Compound; Space group; System; Theory; Remark; Result
(111) intrinsic stacking fault in a random fcc Au0.75Pd0.25 alloy; -; neglecting segregation; DFT-r2SCAN; this method missed its lab check; SFE 76.0 mJ/m²
Si(100)-(2×1):H, one H per surface dimer atom; -; "reaction Si-H* + Si2Cl6 → Si-Si(SiCl3)Cl2* + HCl (ligand exchange on a hydrogen-ended surface; SiCl3 = trichlorosilyl), surface supercell of 1.18 nm²"; transition-state theory on rev-vdW-DF2//r2SCAN+rVV10; not checked against measurements; "decadic logarithm of the rate per available site in 1/s, from the gas phase over the barrier, at 1 Torr and 100 °C -16.6; decadic logarithm of the rate per available site in 1/s, from the gas phase over the barrier, at 1 Torr and 200 °C -13.0; decadic logarithm of the rate per available site in 1/s, from the gas phase over the barrier, at 1 Torr and 300 °C -10.5; decadic logarithm of the rate per available site in 1/s, from the gas phase over the barrier, at 1 Torr and 400 °C -8.8; log10 k (s⁻¹) for barrier crossing from the adsorbed state, 100 °C -9.5; log10 k (s⁻¹) for barrier crossing from the adsorbed state, 200 °C -4.7"
Al(Me-amd)Cl adsorbed on Al/Rh-terminated RhAl(110); -; Me-amd: N,N'-dimethylacetamidinate; rev-vdW-DF2; -; "Bader charge on the adsorbate (net) 0.44 e; adsorption-induced work function change at a coverage of one adsorbate per 1.01 nm² -0.82 eV; ω_max of the adsorbate (harmonic) 3039 cm-1"
bare (111)-oriented rhodium surface; -; "surface Rh atom (bonded to H and 9 Rh; level with the adsorbate-free surface's top heavy atom; one of 2 alike) beside reacted HCOOH (split into CHO2 (on Rh) and H (on Rh)), surface concentration Γ = 1.01 nm⁻²"; r2SCAN on r2SCAN+rVV10 geometries; other products may be lower; "ground-state QTAIM charge of Rh 0.01 e; atoms-in-molecules (AIM) charge on Rh with the core vacancy present and its charge counted -0.11 e; max–min spread in initial-state Rh 3d5/2 chemical shifts among like atoms 0.08 eV"
gaseous CF2CCHC(CF2)OH; -; -; PBE0-D3(BJ); -; "O-H internuclear distance 0.96 Å; C-O internuclear distance 1.35 Å; shortest C-C distance 1.290 Å; largest C-C bond distance 1.44 Å; C-H internuclear distance 1.09 Å; r_min(C–F) 1.300 Å"
dissociation of adsorbed SiClF2 into SiF2* and Cl* on Si-terminated C54 TiSi2(111); -; -; harmonic transition-state theory on rev-vdW-DF2; "this method missed its lab check on barriers; the saddle has no imaginary mode on a rigid slab"; "log10 kf(200 °C) in s⁻¹ 9.6; log10 kf(300 °C) in s⁻¹ 10.2; log10 kf(400 °C) in s⁻¹ 10.5; log₁₀(k_−1/s⁻¹), reverse step, per site with θ = 1 for each reacting adsorbate, T = 300 °C 11.6"
isolated Mo adatom on Mo(110) with 0.25 ML of Ti substituted into the surface layer; -; -; transition-state theory on PBEsol with r2SCAN+rVV10's prefactor; "not checked against measurements; the added element's arrangement is assumed"; "surface-diffusion hop rate per path, lowest-barrier direction, 25 °C 1.6e-07 s⁻¹; surface-diffusion hop rate per path, lowest-barrier direction, 100 °C 0.0011 s⁻¹; surface-diffusion hop rate per path, lowest-barrier direction, 250 °C 28 s⁻¹; surface-diffusion hop rate per path, lowest-barrier direction, 400 °C 7800 s⁻¹"
H atom transfer from adsorbed CH3N to the Al-terminated Al3Ta(110) surface, leaving CH2N*; -; -; rev-vdW-DF2; not checked against measurements; reaction energy with each species adsorbed separately 1.03 eV
Al3Sc; Pm-3m; antisite mixing between the sublattices, LRO parameter 0.74, ordered = 1, random = 0; r2SCAN on PBEsol geometries; -; "approximate Sc share of the projected DOS at the Fermi level 73 %; approximate Al share of the projected DOS at the Fermi level 27 %"
unsupported 6-cation-layer (001) slab cleaved from ferroelectric o-HfO2 (Pca21); -; polar axis c, each side gains 2 NH3 for every 26 Å² cell, face names follow the film's polarization when cut; PBEsol on r2SCAN+rVV10 geometries; "not checked against measurements; the film left that phase as it relaxed, and what it became depends on the search"; "slab energy in excess of the bulk crystal and free NH3 at 0 K, divided by the total area of both surfaces 0.344 J/m^2; relative energy ΔE taking the bulk m-phase (P21/c) and isolated NH3 at 0 K as zero 153.7 meV per cation"
a-SiO2/a-InGaZnO4 stack; -; "O vacancy with added 2 H (charge +4; 0.8 Å into the amorphous SiO2 from the interface; nearest its centre are H at 1.4 Å, H at 1.6 Å and O at 1.8 Å) in a stack"; PBEsol on HSE06 geometries; "atoms' shifts narrowly missed their lab check; one small model of the interface; includes a wider rearrangement of the stack; the passivant doesn't stay bonded at the defect"; "defect-induced initial-state O 1s binding-energy shift for one atom 1.8 Å from the defect center (lower-valued of 2 site types at that distance) 2.10 eV; initial-state ΔBE(O 1s) due to the defect (single atom, higher ΔBE of 2 site types 1.8 Å from defect center) 3.76 eV; initial-state O 1s binding energy shift due to the defect, for a single atom 1.9 Å from the defect centre 1.26 eV; initial-state Si 2p binding energy shift due to the defect, for a single atom 2.1 Å from the defect centre 1.50 eV; initial-state O 1s binding energy shift due to the defect, for a single atom 2.2 Å from the defect centre 1.78 eV; initial-state Si 2p binding energy shift due to the defect, for a single atom 2.5 Å from the defect centre 2.18 eV"
polar orthorhombic Hf0.5Zr0.5O2 (space group 29) with a cation-site Ge fraction of 6.25%; -; single-domain (111) epitaxial film at 0% in-plane biaxial strain, single Hf15Zr15Ge2O64 SQS, 1 ∥ long axis, 3 ∥ polarization defined relative to the fluorite phase; DFT (LDA); not checked against measurements; "e33 -1.84 C/m²; e31 -1.86 C/m²; e32 -1.76 C/m²; e15 -0.31 C/m²; e24 0.85 C/m²"